Computed values

We ran DFT (r2SCAN) on tetragonal Ti2Bi intermetallic (I4_1/acd, No. 142) and found that its E_f is -0.24 eV/atom.

When rhombohedral GdCd7Zn8AsTe7Se8 (R3m, No. 160) is calculated with r2SCANh, the E_f is -0.77 eV/atom.

We ran r2SCAN+rVV10 on orthorhombic AgInHfS4 (silver indium hafnium sulfide) (Imma, No. 74) and found that its E_f is -1.09 eV/atom.

When rhombohedral RbScTe2 (rubidium scandium telluride) (R-3m, No. 166) is calculated with r2SCAN+rVV10, the E_f is -1.47 eV/atom.

We ran r2SCAN+U+rVV10 on rhombohedral La3MoO6 (lanthanum molybdenum oxide) (R-3, No. 148) and found that its E_f is -3.31 eV/atom.

When Ni6Sc2O9 (P-31m) is calculated with r2SCAN+U, the E_f is -1.98 eV/atom.

We ran DFT (r2SCAN) on CsNb16V9Cr12Si6Bi2 (P-6m2) and found that its E_f is -0.20 eV/atom.

We ran DFT (r2SCAN) on monoclinic AgSc(SeO4)2 (C2/m, No. 12) and found that its E_f is -1.32 eV/atom.

We ran hybrid DFT (HSE06) on orthorhombic TiSi2O6 (Fdd2, No. 43) and found that its E_f is -2.99 eV/atom.

When CO2 (Pa-3) is calculated with DFT (r2SCAN), the E_f is -1.36 eV/atom.

When TaIr4Ge (C222) is calculated with DFT (r2SCAN), the E_f is -0.50 eV/atom.

When monoclinic Mg8Ni15RhO24 (magnesium nickel rhodium oxide) (Cm, No. 8) is calculated with r2SCAN+U, the E_f is -1.77 eV/atom.

We ran DFT (r2SCAN) on 1T-Sc2CCl2 (P-3m1) and found that its E_f is -1.82 eV/atom.

We ran DFT (r2SCAN) on orthorhombic Hf3CuBe5 intermetallic (Cmc2_1, No. 36) and found that its E_f is -0.17 eV/atom.

We ran DFT (r2SCAN) on TaWN2 (R-3m) and found that its E_f is -0.70 eV/atom.

When Ca4BiO6 (R3) is calculated with r2SCAN+rVV10, the E_f is -2.56 eV/atom.

We ran r2SCAN+rVV10 on monoclinic HfTiMoO7 (hafnium titanium molybdenum oxide) (P2_1/m, No. 11) and found that its E_f is -2.92 eV/atom.

We ran DFT (r2SCAN) on hexagonal Li2Ir intermetallic (P6_3/mmc, No. 194) and found that its E_f is -0.15 eV/atom.

We ran r2SCAN+U on BaCoGeO4 (P63) and found that its E_f is -2.20 eV/atom.

We ran r2SCAN+rVV10 on InGaTe2 (Pnma) and found that its E_f is -0.41 eV/atom.

When trigonal Zr7C3S6 (P-31m, No. 162) is calculated with DFT (r2SCAN), the E_f is -1.60 eV/atom.

When monoclinic KNaLiBiO4 (P2/c, No. 13) is calculated with r2SCAN+rVV10, the E_f is -1.59 eV/atom.

We ran DFT (r2SCAN) on monoclinic CaTh4(AsO4)6 (C2, No. 5) and found that its E_f is -2.49 eV/atom.

When triclinic Bi23CuAl8O48 (bismuth copper aluminum oxide) (P1, No. 1) is calculated with r2SCANh, the E_f is -1.69 eV/atom.